DFT results

With DFT-r2SCAN, we obtain for oxygen vacancy near the a-La2O3/a-HfO2 interface (0.5 Å into the amorphous HfO2 from interface 1, total charge 0, reaction: the O vacancy + H2 → 2 H on its cations) (remark: one path at one site in one model; may include a change elsewhere in the stack; a lower spin state wasn't relaxed; not checked against measurements) a transition-state energy relative to the isolated neutral site and gas-phase H2 of 1.55 eV.

With DFT-r2SCAN, we obtain for near-interface O vacancy in HfO2/Si(001) (6.5 Å into the amorphous HfO2 from interface 1, the upper (001) face of Si against HfO2, total charge 0, reaction: the O vacancy + H2 → 2 H on its cations) (remark: one path at one site in one model; the H2 is bound to the site; a doubtful saddle; no saddle lies above both ends; not checked against measurements) a transition-state energy relative to the isolated neutral site and gas-phase H2 of 0.66 eV.

With RPBE, we obtain for a missing O atom near the interface of La-doped HfO2/SiO2 on an Si(001) substrate (4.8 Å into the amorphous HfO2 from interface 2, the first interface of SiO2 with HfO2, total charge 0, reaction: the O vacancy + H2 → 2 H on its cations) (remark: one path at one site in one model; not checked against measurements) a transition-state energy relative to the isolated neutral site and gas-phase H2 of 0.69 eV and a final-state energy relative to the isolated neutral site and gas-phase H2 of -1.45 eV.